harmonic transition-state theory on r2SCAN+rVV10//rev-vdW-DF2 gives RuCl2(CO)3* → RuCl2(CO)2* + CO* on Ru(0001) precovered with 23.6 B atoms/nm² (supercell area of 1.02 nm²) (remark: the same calculation in rev-vdW-DF2 missed its lab check on clean surfaces' barriers; the layer has a lower arrangement that the search missed; the barrier may be too high, as the path starts above the reactants' lowest state; the saddle has no imaginary mode on a rigid slab; the search may have missed a lower arrangement of the layer; a lower path, on which other bonds change too, may exist; may be too fast, as any rise to the separated fragments isn't counted) a log10 of the reaction probability per gas-surface collision at 300 °C of 0.0.

harmonic transition-state theory on rev-vdW-DF2 gives the reaction AlH3(N(CH3)3)* → AlH3* + N(CH3)3* on Al-terminated Al3Ti(110) precovered with 6.4 I per nm² (supercell area of 1.4 nm²) (remark: this method missed its lab check on clean surfaces' barriers; the layer has a lower arrangement that the search missed; any barrier to entering the layer is left out; only an estimate, as no saddle converged; may be too fast, as any rise to the separated fragments isn't counted) a log10 of the reactive sticking probability at 300 °C, assuming no blocking by the layer of -1.3.

harmonic transition-state theory on RPBE//rev-vdW-DF2 predicts that the reaction Ir(Me-amd)(CO)2* → Ir(Me-amd)(CO)* + CO* on Ir(111) precovered with 7.4 O per nm² (1.61 nm² cell, Me-amd: N,N'-dimethylacetamidinate) (remark: the barrier may be too high, as the path starts above the reactants' lowest state; may be too fast, as any rise to the separated fragments isn't counted) has a log10 of the reactive sticking probability at 300 °C, assuming no blocking by the layer of -22.0.

harmonic transition-state theory on r2SCAN+rVV10//rev-vdW-DF2 predicts that CH3OH(a) → CH3O(a) + H(a) on the Mo(110) surface with a preadsorbed oxygen density of 10.7 atoms/nm² (supercell area of 1.12 nm²) (remark: the same calculation in rev-vdW-DF2 missed its lab check on clean surfaces' barriers; the layer has a lower arrangement that the search missed; any barrier to entering the layer is left out) has a log10 of the reactive sticking probability at 300 °C, assuming no blocking by the layer of 0.0.

harmonic transition-state theory on optB88-vdW//rev-vdW-DF2 gives NbI5* → NbI4* + I* on Cl-precovered, Si-terminated NbSi2(10-12) (7.8 Cl/nm²) (supercell area of 1.53 nm²) (remark: the same calculation in rev-vdW-DF2 missed its lab check on clean surfaces' barriers; the layer has a lower arrangement that the search missed; the surface itself rearranges; counts from the reactant's rearranged layer; the top may be too high, as its layer is in a higher form than the reactant's; any barrier to entering the layer is left out; no saddle, as the path falls straight to the products; may be too fast, as any rise to the separated fragments isn't counted) a log10 of the reactive sticking probability at 300 °C, assuming no blocking by the layer of 0.0.

harmonic transition-state theory on r2SCAN+rVV10//rev-vdW-DF2 gives RuF5* ⟶ RuF4* + F* on a 11.2 nm⁻² F-precovered, Al-terminated RuAl(100) surface (supercell area of 1.07 nm²) (remark: the same calculation in rev-vdW-DF2 missed its lab check on clean surfaces' barriers; the surface itself rearranges; the layer rearranges into a higher form than its reference, and a lower one may exist; any barrier to entering the layer is left out) a log10 of the reactive sticking probability at 300 °C, assuming no blocking by the layer of 0.0.

harmonic transition-state theory on r2SCAN+rVV10//rev-vdW-DF2 gives the reaction Rh(EtCp)(cod)* → Rh(EtCp)* + cod* on Rh(211) (cod: 1,5-cyclooctadiene) (remark: the same calculation in rev-vdW-DF2 missed its lab check on barriers; the barrier may be far too high, as the path may not begin at the reactant's lowest pose; DFT didn't follow the whole path; the slab's lower magnetic state isn't used) a log10 of the reaction probability per gas-surface collision at 300 °C of 0.0.

harmonic transition-state theory on RPBE//rev-vdW-DF2 predicts that the reaction Ni(dmap)2* → Ni(CH3N(CH3)CHCH(CH3)O)(dmap)* + H* on Ni/Si-terminated NiSi(111) precovered with 3.9 CH3 per nm² (1.54 nm² cell, dmap: 1-dimethylamino-2-propoxide) (remark: the layer rearranges into a higher form than its reference, and a lower one may exist; may be too fast, as any rise to the separated fragments isn't counted) has a log10 of the reactive sticking probability at 300 °C, assuming no blocking by the layer of -22.9.

harmonic transition-state theory on RPBE//rev-vdW-DF2 gives the dissociation of adsorbed Al(C2H5)3 into adsorbed Al(C2H5)2 and C2H5 on the Al/Ir-terminated IrAl(110) surface bearing 6.8 Cl atoms per nm² (supercell area of 1.02 nm²) (remark: any barrier to entering the layer is left out; the saddle is mainly another motion than the bond's breaking; may be too fast, as any rise to the separated fragments isn't counted) a log10 of the reactive sticking probability at 300 °C, assuming no blocking by the layer of -12.7.

harmonic transition-state theory on r2SCAN+rVV10//rev-vdW-DF2 gives AlCl3* → AlCl2* + Cl* on Al-precovered Al/Sc-terminated Al3Sc(111) (16.4 Al/nm²) (supercell area of 1.16 nm²) (remark: the same calculation in rev-vdW-DF2 missed its lab check on clean surfaces' barriers; the surface itself rearranges; may be too fast, as any rise to the separated fragments isn't counted; further bonds break past the saddle) a log10 of the reaction probability per gas-surface collision at 300 °C of 0.0.

harmonic transition-state theory on rev-vdW-DF2 predicts that SiHCl3* → SiHCl2* + Cl* on Co-precovered Co/Si-terminated CoSi(100) (20.5 Co/nm²) (supercell area of 1.17 nm²) (remark: this method missed its lab check on clean surfaces' barriers; further bonds break past the saddle) has a log10 of the reaction probability per gas-surface collision at 300 °C of -0.3.

harmonic transition-state theory on RPBE//rev-vdW-DF2 predicts that Al(CH3)2Cl* ⟶ Al(CH3)2* + Cl* on a 8.6 nm⁻² Cl-precovered, Al-terminated Al3Ta(110) surface (supercell area of 1.4 nm²) (remark: the layer has a lower arrangement that the search missed; the surface itself rearranges; the layer rearranges into a higher form than its reference, and a lower one may exist; may include a further rebuilding of the surface; may be too fast, as any rise to the separated fragments isn't counted) has a log10 of the reactive sticking probability at 300 °C, assuming no blocking by the layer of -34.8.

harmonic transition-state theory on RPBE//rev-vdW-DF2 predicts that the reaction SiH2I2* → SiH2I* + I* on Si-terminated C54-TiSi2(111) precovered with 5.9 I per nm² (supercell area of 1.36 nm²) (remark: the layer has a lower arrangement that the search missed; the surface itself rearranges) has a log10 of the reactive sticking probability at 300 °C, assuming no blocking by the layer of -28.2.

harmonic transition-state theory on r2SCAN+rVV10//rev-vdW-DF2 gives TaBr5* → TaBr4* + Br* on I-precovered, Si-terminated TaSi2(10-12) (6.5 I/nm²) (supercell area of 1.53 nm²) (remark: the same calculation in rev-vdW-DF2 missed its lab check on clean surfaces' barriers; the surface itself rearranges; the layer rearranges into a higher form than its reference, and a lower one may exist; the search may have missed a lower arrangement of the layer; only an estimate, as no saddle converged; may be too fast, as any rise to the separated fragments isn't counted) a log10 of the reactive sticking probability at 300 °C, assuming no blocking by the layer of -12.0.

harmonic transition-state theory on optB88-vdW//rev-vdW-DF2 predicts that the reaction SiH3CH3* → SiH2CH3* + H* on Si-terminated PtSi(011) (axes b < a < c) precovered with 5.1 F per nm² (1.58 nm² cell) (remark: the same calculation in rev-vdW-DF2 missed its lab check on clean surfaces' barriers; any barrier to entering the layer is left out) has a log10 of the reactive sticking probability at 300 °C, assuming no blocking by the layer of -3.7.

harmonic transition-state theory on r2SCAN+rVV10//rev-vdW-DF2 gives hydrogen transfer to the surface (SiH3Cl* → SiH2Cl* + H*) on tetragonal WSi2(112) with Si termination and an initial Si adatom density of 14.5 nm⁻² (supercell area of 1.24 nm²) (remark: the same calculation in rev-vdW-DF2 missed its lab check on clean surfaces' barriers; the surface itself rearranges; the layer rearranges into a lower form than its reference; the search may have missed a lower arrangement of the layer) a log10 of the reaction probability per gas-surface collision at 300 °C of -1.4.

harmonic transition-state theory on r2SCAN+rVV10//rev-vdW-DF2 gives the reaction Si3H8* → SiH3SiH2* + SiH3* on Ni-terminated δ-Ni2Si(100) (axes b < a < c) precovered with 5.7 CO per nm² (supercell area of 1.05 nm²) (remark: the same calculation in rev-vdW-DF2 missed its lab check on clean surfaces' barriers; the barrier may be too high, as the path starts above the reactants' lowest state) a log10 of the reactive sticking probability at 300 °C, assuming no blocking by the layer of -0.5.

harmonic transition-state theory on rev-vdW-DF2 gives the reaction Cu(hfac)(cod)* → Cu(cyclo[CH2CH2CHCHCH2CHCHCH])(hfac)* + H* on Al-terminated θ-CuAl2(001) precovered with 1.6 CH3CH(CH2)CH3 per nm² (1.83 nm² cell, cod: 1,5-cyclooctadiene, hfac: hexafluoroacetylacetonate) (remark: this method missed its lab check on clean surfaces' barriers; the layer has a lower arrangement that the search missed; may be too fast, as any rise to the separated fragments isn't counted) a log10 of the reactive sticking probability at 300 °C, assuming no blocking by the layer of 0.0.

harmonic transition-state theory on optB88-vdW//rev-vdW-DF2 gives Si3H8* → SiH3SiH2SiH2* + H* on the Si-terminated NiSi2(111) surface with 7.8 CO/nm² preadsorbed (supercell area of 1.15 nm²) (remark: the same calculation in rev-vdW-DF2 missed its lab check on clean surfaces' barriers; the layer has a lower arrangement that the search missed; the surface itself rearranges; counts from the reactant's rearranged layer; the top may be too high, as its layer is in a higher form than the reactant's; the layer is metastable; any barrier to entering the layer is left out) a log10 of the reactive sticking probability at 300 °C, assuming no blocking by the layer of -5.2.